Computed values

Q: What does r²SCAN give for Ge₅TeSe₄ [Pm]?
A: The atomic volume is 26.0 Å³ per atom.

Task: estimate the r²SCAN result for ThHf₂O₆ [P3̄1m].
Answer: atomic volume 14.1 Å³ per atom

Task: estimate the HSE result for CsLa2PaO6 [P-3m1].
Answer: atomic volume 17.0 Å³ per atom

Q: What does r2SCAN+rVV10 give for Ni₂IrPt₂Cu₉Ga₂ [P2/m]?
A: The atomic volume is 12.2 Å³ per atom.

Q: What does r2SCAN+U+rVV10 give for Cu₃Si₄O₁₀(OH)₂ [C2/c]?
A: The atomic volume is 10.8 Å³ per atom.

Q: What does r²SCAN give for Ba₅Ru₆O₂₄ [P1̄]?
A: The atomic volume is 17.7 Å³ per atom.

Q: What does r²SCAN give for Ba8Sr8Y8Al5Si3O37N3 [P1]?
A: The atomic volume is 14.1 Å³ per atom.

Task: estimate the r²SCAN result for lanthanum orthotellurate [P2/c].
Answer: atomic volume 14.7 Å³ per atom

Q: What does r²SCAN give for AlZr₂SiSe₂ [P4̄m2]?
A: The atomic volume is 19.1 Å³ per atom.

Q: What does r²SCAN give for Nd2Ir2O7 [Fd-3m]?
A: The atomic volume is 12.8 Å³ per atom.

Task: estimate the r²SCAN result for Ca4NiAu7 [P1].
Answer: atomic volume 21.6 Å³ per atom

Task: estimate the HSE result for LiSr₂AgSe₂F₂ [P4̄m2].
Answer: atomic volume 19.8 Å³ per atom

Task: estimate the r²SCAN result for Zr₃Ag₂Al [P4/mmm].
Answer: atomic volume 19.5 Å³ per atom

Q: What does GGA-PBEsol give for Na₇O₂(PO₄) [Cc]?
A: The atomic volume is 14.0 Å³ per atom.

Task: estimate the r2SCAN+D4 result for GeSiTe [Cmcm].
Answer: atomic volume 27.0 Å³ per atom

Q: What does r2SCAN+U give for Cu₃Sc₂IrO₆ [C2/m]?
A: The atomic volume is 12.3 Å³ per atom.

Q: What does r2SCAN+rVV10 give for SrCaS₂ [P4/mmm]?
A: The atomic volume is 25.1 Å³ per atom.

Task: estimate the r²SCAN result for TaMoAu [C2/m].
Answer: atomic volume 16.9 Å³ per atom

Task: estimate the r²SCAN result for Li₈MgNi [P4mm].
Answer: atomic volume 19.0 Å³ per atom

Task: estimate the r²SCAN result for Y₂Th₂UO₁₀ [R3̄m].
Answer: atomic volume 13.6 Å³ per atom

Task: estimate the r²SCAN result for Ti₉Si₂C₈ [P3̄m1].
Answer: atomic volume 11.1 Å³ per atom

Q: What does r2SCAN+rVV10 give for PdPt₃Sn₄S₄ [P1]?
A: The atomic volume is 19.3 Å³ per atom.

Q: What does r2SCAN+rVV10 give for Sr7Bi2S10 [C2] (no spin)?
A: The atomic volume is 27.9 Å³ per atom.

Q: What does r²SCAN give for Bi₃Sc₂Al₃O₁₂ [Ia3̄d]?
A: The atomic volume is 12.5 Å³ per atom.